AgAl6IrNi2Pt2 [I4mm, #107] by LAK -> D(E) averaged from about 0.4 eV below to about 0.4 eV above E_F 0.316 states/eV per atom
SrCa3Sb8 [Cm] by r2SCAN meta-GGA -> v_L (polycrystal) 3.421 km s⁻¹, polycrystalline transverse sound velocity 1.965 km s⁻¹, Debye characteristic temperature from elastic data 208.5 K